Computed values

PVS4 (space group No. 2), neutral vanadium vacancy, 36-atom cell; rVV10; avg. 1NN radial relaxation around the defect (+ outward, − inward): 0.082 Å; maximum host-atom displacement Δr_max: 0.469 Å
Zn6S4SeTe (space group No. 8), neutral Zn vacancy (site 5 of 6), 36-atom cell; r2SCAN; avg. 1NN radial relaxation around the defect (+ outward, − inward): 0.029 Å; maximum host-atom displacement Δr_max: 0.117 Å
IrPt (space group P4/nmm), neutral Pt vacancy, 32-atom cell; r2SCAN; avg. 1NN radial relaxation around the defect (+ outward, − inward): -0.057 Å; maximum host-atom displacement Δr_max: 0.091 Å
SnGe4Si (space group No. 6), neutral Si antisite on the Ge site (site 2 of 8), 24-atom cell; r2SCAN; avg. 1NN radial relaxation around the defect (+ outward, − inward): -0.037 Å; maximum host-atom displacement Δr_max: 0.043 Å
Sr5MgZn2 (space group No. 69), neutral Mg antisite on the Zn site, 32-atom cell; r2SCAN; avg. 1NN radial relaxation around the defect (+ outward, − inward): 0.083 Å; maximum host-atom displacement Δr_max: 0.151 Å
In6Se3S2 (space group No. 12), neutral In vacancy (next to 3 S), 33-atom cell; r2SCAN; avg. 1NN radial relaxation around the defect (+ outward, − inward): 0.206 Å; maximum host-atom displacement Δr_max: 0.336 Å
In7GaP6As2 (space group No. 6), neutral As antisite on the P site (site 1 of 6), 32-atom cell; r2SCAN; avg. 1NN radial relaxation around the defect (+ outward, − inward): 0.051 Å; maximum host-atom displacement Δr_max: 0.057 Å
Hf2Pt2Se5Te3 (space group No. 6), neutral Te vacancy (site 3 of 3), 24-atom cell; r2SCAN+D3(BJ); avg. 1NN radial relaxation around the defect (+ outward, − inward): -0.058 Å; maximum host-atom displacement Δr_max: 0.351 Å
CaMg2Au2 (space group No. 123), neutral Ca vacancy, 30-atom cell; r2SCAN; avg. 1NN radial relaxation around the defect (+ outward, − inward): 0.072 Å; maximum host-atom displacement Δr_max: 0.088 Å
SrPdMnGe2 (space group No. 119), neutral Pd antisite on the Ge site, 25-atom cell; r2SCAN; avg. 1NN radial relaxation around the defect (+ outward, − inward): -0.002 Å; maximum host-atom displacement Δr_max: 0.145 Å
MgPbSn4Se6 (space group No. 10), neutral Se vacancy (site 2 of 4), 24-atom cell; r2SCAN; avg. 1NN radial relaxation around the defect (+ outward, − inward): -0.095 Å; maximum host-atom displacement Δr_max: 0.381 Å
Zr3Ge2SiN8 (space group Imm2), neutral Ge vacancy, 28-atom cell; r2SCAN (remark: doubtful: the cell, or its vacuum, may be too small for this result); avg. 1NN radial relaxation around the defect (+ outward, − inward): 0.542 Å; maximum host-atom displacement Δr_max: 0.751 Å
MgBeZn2Te4 (space group No. 156), neutral Zn vacancy (site 2 of 2), 32-atom cell; r2SCAN; avg. 1NN radial relaxation around the defect (+ outward, − inward): -0.130 Å; maximum host-atom displacement Δr_max: 0.234 Å
K3CaHP2O8 (space group C2/m), neutral O vacancy (3-fold site), 30-atom cell; HSE06; avg. 1NN radial relaxation around the defect (+ outward, − inward): 0.176 Å; maximum host-atom displacement Δr_max: 0.213 Å
NbFeCo4 (space group No. 216), neutral Nb antisite on the Fe site, 24-atom cell; PBEsol; avg. 1NN radial relaxation around the defect (+ outward, − inward): 0.031 Å; maximum host-atom displacement Δr_max: 0.096 Å
Al5NP4 (space group I-4), neutral P-on-Al antisite (next to 4 P), 30-atom cell; r2SCAN; avg. 1NN radial relaxation around the defect (+ outward, − inward): 0.003 Å; maximum host-atom displacement Δr_max: 0.023 Å
BaPtIrGe2 (space group No. 119), neutral Pt antisite on the Ir site, 25-atom cell; PBEsol; avg. 1NN radial relaxation around the defect (+ outward, − inward): 0.057 Å; maximum host-atom displacement Δr_max: 0.059 Å
Ta2Nb4Si5 (space group No. 15), neutral Nb antisite on the Ta site, 44-atom cell; r2SCAN; avg. 1NN radial relaxation around the defect (+ outward, − inward): 0.000 Å; maximum host-atom displacement Δr_max: 0.009 Å
La2Au3Zn4Ga (space group No. 115), neutral Au antisite on the La site, 30-atom cell; r2SCAN; avg. 1NN radial relaxation around the defect (+ outward, − inward): 0.011 Å; maximum host-atom displacement Δr_max: 0.323 Å
In2Se (space group P63/mmc), neutral In vacancy, 24-atom cell; r2SCAN; avg. 1NN radial relaxation around the defect (+ outward, − inward): -0.121 Å; maximum host-atom displacement Δr_max: 0.323 Å
LiScPdSn (space group No. 216), neutral Sc vacancy, 32-atom cell; r2SCAN; avg. 1NN radial relaxation around the defect (+ outward, − inward): -0.483 Å; maximum host-atom displacement Δr_max: 1.026 Å
AsTe2 (space group No. 4), neutral As vacancy (site 1 of 2), 36-atom cell; r2SCAN+D3(BJ); avg. 1NN radial relaxation around the defect (+ outward, − inward): 0.134 Å; maximum host-atom displacement Δr_max: 0.851 Å
TaW2 (space group No. 139), neutral W vacancy, 27-atom cell; r2SCAN; avg. 1NN radial relaxation around the defect (+ outward, − inward): -0.056 Å; maximum host-atom displacement Δr_max: 0.074 Å
InGa7As8 (space group No. 6), neutral As vacancy (site 8 of 8), 32-atom cell; r2SCAN; avg. 1NN radial relaxation around the defect (+ outward, − inward): -0.083 Å; maximum host-atom displacement Δr_max: 0.461 Å